- BiN9 in R-3, #148: vdW-DF3-opt1 (remark: doubtful: it includes the strain energy of another functional's geometry) enthalpy of formation 0.46 eV atom⁻¹
- MnCr2B4 in Immm, #71: MACE-MPA-0 (machine-learned potential) mean atomic volume 7.8 Å³ per atom
- KHgPS4 in I-4: r²SCANh computed VBM–CBM gap 3.12 eV
- Hf2PtSi2 in C2/m, #12: GGA-PBEsol mean atomic volume 16.4 Å³ per atom